{"formula": "Cu2ZnSiS4", "sg": "Pmn21", "xc": "first-order quasi-harmonic phonons in HSE06 (with r²SCAN's k-mesh correction)", "HSE06 maximum directional coefficient of thermal expansion at 300 K [ppm/K]": 14.9}